Simulation summary

| Compound | Space group | System | Method | Result |
|---|---|---|---|---|
| beta′-AgZn | Pm-3m | -2.25% biaxial strain in the (001) plane | PBEsol | density of states within about 0.2 eV of the Fermi level 0.240 states/eV per atom; mean Fermi velocity 14.74 10⁵ m/s; mean in-plane stress, positive in tension -0.586 GPa |
| Ti3HfC2N2 | Pmm2, No. 25 | uniaxially strained by +3% along [010], zero transverse strain | PBEsol | density of states within about 0.2 eV of the Fermi level 0.294 states/eV per atom; energy relative to the unstrained cell 15.85 meV/atom; uniaxial stress, positive in tension 15.87 GPa |